Calculated properties

1. hydroxylated α-Al2O3(1-102) surface with 4.1 terminal and 4.1 bridging OH groups per nm², gain peak (mostly the O-H stretch of hydrogen-bonded OH bonded to three Al; the higher in wavenumber of 2 such) in the infrared difference spectrum (after less before, reacting groups only, field normal to the surface, 20 cm-1 line width) of the step O-H* + HfCl4 → O-HfCl3* + HCl, 1.2 nm² cell: r²SCAN+rVV10 (remark: such values missed their lab check in r2SCAN+rVV10; the product may have lower forms) harmonic wavenumber 2768 cm-1
2. the aqueous cleavage of the Si-Ge bond of Si(OH)3-Ge(GeH3)3 (a cluster model of SiGe) by water, 3 further explicit waters, in pure water, associative path: PBE0-D3(BJ)/SMD//B3LYP-D4 (remark: this method missed its lab check) Gibbs energy of the third intermediate relative to the separated reactants (with the bond broken and a new group on the center, 25 °C) 29.3 kJ/mol, Gibbs energy of the fourth transition state relative to the separated reactants (H transfer, 25 °C) 34.8 kJ/mol, Gibbs energy of the product complex relative to the separated reactants (25 °C) -65.4 kJ/mol